At the GGA-PBEsol level, the (11-20) surface of CdHgSSe (No. 160) (8.5 Å slab) shows a surface energy γ of 0.28 J/m^2.

According to GGA-PBEsol, the (001) surface of white tin (Sn) (11.1 Å slab) has a surface energy γ of 0.56 J/m^2. In the lab, Sn (I41/amd) shows a mean surface energy of 0.69 J/m².

At the PET-OMat-S (machine-learned potential) level, the (100) surface of TiWO5 (No. 31) (5.7 Å slab) shows a surface energy γ of 0.65 J/m^2.

According to GGA-PBEsol, the (110) surface of zinc-blende AlP (F-43m) (9.7 Å film) (remark: doubtful: it includes the strain energy of another functional's geometry) has a surface energy γ of 0.99 J/m^2.

At the SevenNet-0 (machine-learned potential) level, the (100) surface of TaNbN2 (Imm2) (5.8 Å film) shows a surface energy γ of 2.31 J/m^2.

At the GGA-PBEsol level, the (11-20) surface of PbSiGe2 (No. 160) (8.3 Å slab) shows a surface energy γ of 0.71 J/m^2.

According to PBE+D3(BJ), the (11-20) surface of Cd2Hg2SeTe3 (No. 160) (4.6 Å slab) (remark: doubtful: it includes the strain energy of another functional's geometry) has a surface energy γ of 0.27 J/m^2.

According to r²SCAN, the (11-20) surface of CdHgTe2 (No. 156) (4.6 Å slab) has a surface energy γ of 0.16 J/m^2.

At the revPBE level, the (101) surface of CsMn2P2 (No. 139) (10.9 Å slab) (remark: doubtful: it includes the strain energy of another functional's geometry) shows a surface energy γ of 0.70 J/m^2.

At the GGA-PBEsol level, the (110) surface of chalcopyrite CdSnAs2 (8.7 Å slab) shows a surface energy γ of 0.55 J/m^2.

According to PET-OMat-S (machine-learned potential), the (001) surface of LaMnSi2 (No. 63) (6.0 Å slab) has a surface energy γ of 1.28 J/m^2.

At the PET-MAD-S 1.6 (machine-learned potential) level, the (11-20) surface of NbMoN2 (No. 156) (5.8 Å slab) shows a surface energy γ of 2.61 J/m^2.

According to PET-OMAD-S (machine-learned potential), the (10-10) surface of InGa2P3 (No. 186) (10.2 Å slab) has a surface energy γ of 0.64 J/m^2.

According to GGA-PBE, the (110) surface of WAl4 (I4/m) (13.9 Å film) has a surface energy γ of 1.62 J/m^2.

According to PET-MAD-S 1.6 (machine-learned potential), the (110) surface of anatase TiO2 (No. 141) (6.7 Å slab) has a surface energy γ of 1.54 J/m^2. As measured, TiO2 (anatase, I41/amd) has a mean surface energy of 0.74 J/m² (anhydrous surface).

According to GGA-PBE, the (11-20) surface of Al3As2Sb (P3m1) (8.3 Å film) (remark: doubtful: it includes the strain energy of another functional's geometry) has a surface energy γ of 0.57 J/m^2.

According to PET-OMat-S (machine-learned potential), the (10-10) surface of hexagonal InN (9.3 Å slab) has a surface energy γ of 1.18 J/m^2.

At the PET-OMat-S (machine-learned potential) level, the (10-11) surface of mitrofanovite Pt3Te4 (3.5 Å slab) shows a surface energy γ of 0.44 J/m^2.

At the EAM (force field) level, the (010) surface of W2Mo (Cmmm) (14.3 Å film) shows a surface energy γ of 2.68 J/m^2.

According to SevenNet-l3i5 (machine-learned potential), the (010) surface of TaNbAsP (No. 44) (6.8 Å slab) has a surface energy γ of 2.12 J/m^2.

At the LAK level, the (111) surface of SnF2 (No. 225) (10.0 Å slab) (remark: doubtful: it includes the strain energy of another functional's geometry) shows a surface energy γ of 0.15 J/m^2.

According to optB88-vdW, the (010) surface of VWSi4 (No. 65) (3.9 Å slab) (remark: doubtful: it includes the strain energy of another functional's geometry) has a surface energy γ of 2.19 J/m^2.

At the PBE+D3(BJ) level, the (11-20) surface of wurtzite BP (6.3 Å slab) (remark: doubtful: it includes the strain energy of another functional's geometry) shows a surface energy γ of 2.11 J/m^2.

According to r²SCAN, the (100) surface of MoSi2-type Hf2Cu (7.8 Å slab) (remark: doubtful: it includes the strain energy of another functional's geometry) has a surface energy γ of 2.26 J/m^2.